* orthorhombic zirconium trisulfide (Cmcm): r2SCAN+rVV10 Zr 4d orbital occupancy per atom 2.7, S 3p orbital occupancy per atom 4.4, occupied S 3p band center relative to the valence band maximum -2.92 eV
* Ti2Ni9Zn (P4/mmm): r2SCAN elastic stiffness constant C11 294 GPa, elastic stiffness constant C12 160 GPa, elastic stiffness constant C13 167 GPa, elastic stiffness constant C33 285 GPa, elastic stiffness constant C44 136 GPa, elastic stiffness constant C66 135 GPa
* tetragonal AlH₆MgNa (P4₂nm): r2SCAN Vzz at the Na nucleus 0.43 ×10²¹ V/m², electric field gradient asymmetry η at the sodium nucleus 0.66, magnitude of CQ(Na) 1.08 MHz, Na NQR frequency ν_NQR (highest line) 0.581 MHz, Vzz at the Mg nucleus 0.41 ×10²¹ V/m², electric field gradient asymmetry η at the magnesium nucleus 0.11
* monoclinic Ac₂Na₃PuSe₆ (C2/m): r2SCAN+rVV10 mh at 3° to [001] 48 m_0
* V2Al5Ge5 (Cmcm): r2SCAN ħω_p (intraband, unscreened) 2.60 eV, lowest bare plasma energy over all polarisations 2.02 eV, lowest plasmon frequency 17.50 eV, total solar absorptance of an opaque surface 43 %, luminous transmittance of a 10 nm thick film 14 %, hyperbolic bandwidth 0.00 eV
* orthorhombic GeLa₃ (Pnma): r2SCAN Vzz at the Ge nucleus -4.03 ×10²¹ V/m², electric field gradient asymmetry η at the germanium nucleus 0.82, magnitude of CQ(Ge) 19.1 MHz, Ge NQR frequency ν_NQR (highest line) 3.00 MHz
* tetragonal AgHf₄Ir (P4/mmm): r2SCAN CIELAB lightness L* 78, CIELAB a* -3, yellowness (b*) 4, CIE 1976 a,b chroma 5
* orthorhombic Hf₃Li₁₄O₁₄Rb₂ (Immm): r2SCAN mean atoms-in-molecules (AIM) charge on Rb 0.82 e, mean atoms-in-molecules (AIM) charge on Li 0.88 e, mean atoms-in-molecules (AIM) charge on Hf 2.63 e, mean atoms-in-molecules (AIM) charge on O -1.56 e